Computed values

When Li4NiTaO6 in C2 is calculated with r2SCAN+U, the distance to the next valence band of its spin is 0.74 eV.
When the Hf-Pd-Au compound HfPdAu$_2$ in No. 59 is calculated with r2SCAN, the states at Fermi level with spin-orbit coupling is 0.39 per eV per atom.
When FeCo3Ni8 in P-31m is calculated with r2SCAN, the bulk modulus is 218 GPa.
When the Sc-Mg compound ScMg$_3$ in No. 123 is calculated with r2SCAN, the reflectance (450 nm) is 60 %, the reflectance (550 nm) is 54 %, the reflectance (633 nm) is 58 % and the reflectance (650 nm) is 59 %.
When barium silver lead fluoride (BaAgPb$_2$F$_8$) in No. 2 is calculated with r2SCAN, the nearest neighbours (Ag–F) is 2.09 Å, the nearest neighbours (Pb–F) is 2.38 Å and the nearest neighbours (Ba–F) is 2.60 Å.
We ran r2SCAN+U on Na3Zn2NiF9 in P-3m1 and found that its energy above hull is 76 meV/atom and its density is 3.80 g/cm³.
When La$_6$Ge$_2$BiTe$_3$ in No. 12 is calculated with r2SCAN+rVV10, the band centre from the Fermi level (filled shells, Ge 4p) is -1.26 eV, the electrons per atom (filled shells, Bi 6s) is 1.5, the band centre from the Fermi level (filled shells, Bi 6s) is -10.66 eV, the electrons per atom (filled shells, Bi 6p) is 3.6, the band centre from the Fermi level (filled shells, Bi 6p) is -2.08 eV and the electrons per atom (filled shells, Te 5s) is 1.6.
When the Pt-Zn-Al compound Pt$_2$ZnAl in No. 123 is calculated with r2SCAN, the quadrupole coupling size (Al) is 2.82 MHz and the highest NQR line (Al) is 0.846 MHz.
When MgCoSi in P4/nmm is calculated with r2SCAN, the formation energy is -0.3 eV/atom.
When sodium radium rhodium fluoride (NaRaRhF$_6$) in No. 149 is calculated with r2SCAN shifted to the HSE06 gap, the refractive index at long wavelengths is 1.51, the electronic permittivity is 2.29, the refractive index at 589 nm is 1.53, the birefringence at long wavelengths is 0.006, the birefringence at 589 nm is 0.007 and the Abbe number is 60.
When chromium tin sulfide (CrSnS$_2$) in No. 8 is calculated with r2SCAN+rVV10, the largest spin moment within a sphere is 2.64 μB.
When copper aluminum sulfide (Cu$_2$AlS$_3$) in No. 44 is calculated with r2SCAN, the elastic constant (C11) is 138 GPa, the elastic constant (C12) is 46.9 GPa, the elastic constant (C13) is 76.2 GPa, the elastic constant (C22) is 136 GPa, the elastic constant (C23) is 71.8 GPa and the elastic constant (C33) is 112 GPa.
We ran r2SCAN+U on Ba2CaFeO6 in Fm-3m and found that its highest NQR line (O) is 1.25 MHz.
When rubidium scandium hafnium telluride (Rb$_2$Sc$_2$HfTe$_6$) in No. 12 is calculated with r2SCAN+rVV10, the nearest neighbours (Hf–Te) is 2.89 Å, the nearest neighbours (Sc–Te) is 2.93 Å and the nearest neighbours (Rb–Te) is 3.59 Å.
We ran r2SCAN+rVV10 on niobium molybdenum selenide (Nb$_2$MoSe$_6$) in No. 12 and found that its bulk modulus is 42 GPa.
We ran r2SCAN on the Hf-Zr-Co compound HfZr$_5$Co$_6$ in No. 71 and found that its states at Fermi level with spin-orbit coupling is 0.50 per eV per atom and its cohesive energy with spin-orbit coupling is 5.48 eV/atom.